formula	system	method	remark	C_Q (e²qQ/h) of ¹⁷O [MHz]
underdense amorphous InGaZnO4 of density 4.75 g/cm³	O atom (bonded to 3 Ga; 2.63 Å from the defect) at an O vacancy holding one H (charge -1; as H on metal; the missing O was bonded to 2 In and 1 Ga; nearest metals Ga at 1.8 Å, In at 2.2 Å, Zn at 2.7 Å, Ga at 3.0 Å and In at 3.2 Å)	HSE06 on r²SCAN geometries	such values missed their lab check; a learned potential made the glass; it may ionize in a larger cell; metals trap two of the electrons, and in HSE06 such forms are almost never as stable as charge +1	6.12